{"formula": "bare (001)-oriented monoclinic HfO2, reconstructed", "case": "recoil ejection of O from the surface, one trajectory with 13.89 eV imparted along the outward normal to O lying 2.13 Å below the uppermost atom and held to the surface by 4 O-Hf bonds, 1.06 nm² surface cell at 0 K", "xc": "r2SCAN molecular dynamics", "m(O) within the atomic spheres at t = 39.92 fs [μ_B]": 1.01, "m(O) within the atomic spheres at t = 50.64 fs [μ_B]": 1.19, "m(O) within the atomic spheres at t = 63.73 fs [μ_B]": 1.34, "m(O) within the atomic spheres at t = 79.03 fs [μ_B]": 1.41}